DFT results

Compound & Symmetry & Case & Theory & Calculated bandgap energy [eV] \\
\hline
tetragonal ZnAl2SnN4 & I-4, No. 82 & - & HSE06 & 3.07 \\
thortveitite-type Sc2Ge2O7 & C2/m & -1.5% biaxial strain in the (100) plane & DSH+SOC & 8.01 \\